Calculated properties

Compound; Space group; System; Method; Remark; Result
GaO; Imm2; -; mBJ; doubtful; orientationally averaged effective hole mass (harmonic average) 0.748 m_0
Si2CN4; Aea2; -; PBEsol; doubtful; orientationally averaged effective hole mass (harmonic average) 1.951 m_0
ordered GaSe0.5S0.5; P2/m; -; AK13; -; orientationally averaged effective hole mass (harmonic average) 0.804 m_0
Ca5S4Se; C2/m; -; PBEsol; -; orientationally averaged effective hole mass (harmonic average) 0.492 m_0
ordered Sn0.5Ge0.5Se; Pm; +1.5% uniaxial strain along [010], other dimensions held; r2SCAN+rVV10; -; "orientationally averaged effective hole mass (harmonic average) 0.356 m_0; strain energy 1.272 meV/atom; applied uniaxial stress (σ > 0 for tension) 1.161 GPa"
Cd2Al2Te5; P-3m1; -; MN15-L; -; orientationally averaged effective hole mass (harmonic average) 0.490 m_0
AlSiTaO6; P42nm; -; mBJ; -; orientationally averaged effective hole mass (harmonic average) 2.012 m_0
CsSe3; P-1; +2.4% uniaxial strain along [001]; PBEsol; -; orientationally averaged effective hole mass (harmonic average) 1.908 m_0
MgCd3Se2Te2; P3m1; -; PBEsol; -; orientationally averaged effective hole mass (harmonic average) 0.236 m_0
LiAuBr2; R-3m; -; PBEsol; -; orientationally averaged effective hole mass (harmonic average) 1.180 m_0
HgI; I4/mmm; at 2 GPa; LDA; -; orientationally averaged effective hole mass (harmonic average) 0.374 m_0
Sc3AsS3; Cm; -; r2SCAN; doubtful; orientationally averaged effective hole mass (harmonic average) 1.920 m_0
MgV2O5; Cmcm; -1.2% uniaxial strain along [001]; r2SCAN; doubtful; orientationally averaged effective hole mass (harmonic average) 5.047 m_0
UBi2O6; P-3m1; +2% biaxial strain in the (0001) plane; mTASK; -; orientationally averaged effective hole mass (harmonic average) 1.625 m_0
Cd2Zn4S5Te; P3; on the lattice of Mg2Zn4S5Te; PBEsol; -; orientationally averaged effective hole mass (harmonic average) 0.361 m_0
Ne; Im-3m; -; rVV10; doubtful: two programs disagree under rVV10; orientationally averaged effective hole mass (harmonic average) 5.090 m_0
BaLa2PdO5; P4/mbm; -; r2SCAN; doubtful; orientationally averaged effective hole mass (harmonic average) 3.901 m_0
AgAuSiSSe2; P21; -; SG4; -; orientationally averaged effective hole mass (harmonic average) 1.350 m_0
PbSb2O6; P-31m; at 7.5 GPa; GLLB-SC; -; orientationally averaged effective hole mass (harmonic average) 0.768 m_0
C10H10F6IN2P; C2/m; -1.5% biaxial strain in the (100) plane, other dimensions held; rVV10; doubtful; orientationally averaged effective hole mass (harmonic average) 1.556 m_0
Ba4SbTe2Br; I4/mmm; -; MS-B86bl; -; orientationally averaged effective hole mass (harmonic average) 0.459 m_0
GaAl2BN4; Imm2; -; mTASK; -; orientationally averaged effective hole mass (harmonic average) 1.215 m_0
SnGe5SeTe5; Cm; +3% uniaxial strain along [001], other dimensions held; r2SCAN; -; "orientationally averaged effective hole mass (harmonic average) 0.342 m_0; strain energy 5.910 meV/atom; applied uniaxial stress (σ > 0 for tension) 2.240 GPa"
ordered Mg0.25Zn0.75O; Pmc21; +4.5% shear strain between [010] and [001]; LDA; -; orientationally averaged effective hole mass (harmonic average) 0.771 m_0
Ga2Se3; P61; +1% biaxial strain in the (10-10) plane, other dimensions held; r2SCAN; -; "orientationally averaged effective hole mass (harmonic average) 0.641 m_0; strain energy 1.197 meV/atom; average of the two in-plane principal stresses (tension taken as positive) 0.890 GPa"
Ba2CdSb2; Cmc21; -; r2SCAN; -; orientationally averaged effective hole mass (harmonic average) 0.278 m_0
C20H12Br2N4O4; Cc; -; MVS; -; orientationally averaged effective hole mass (harmonic average) 3.571 m_0
γ-TaNO; -; +1.6% biaxial strain in the (100) plane, other dimensions held; r2SCAN; doubtful; orientationally averaged effective hole mass (harmonic average) 1.288 m_0
K6H4ClF; C2/m; -; r2SCAN+D3(BJ); doubtful; orientationally averaged effective hole mass (harmonic average) 3.149 m_0
K2Li2HfSe4; C2/m; -; MGGAC; doubtful; orientationally averaged effective hole mass (harmonic average) 0.695 m_0
C4H10N4O2; P21/c; -; r2SCAN+D3(BJ); doubtful; orientationally averaged effective hole mass (harmonic average) 5.171 m_0
LuTaO4; I41/a; -; r2SCAN; -; orientationally averaged effective hole mass (harmonic average) 2.018 m_0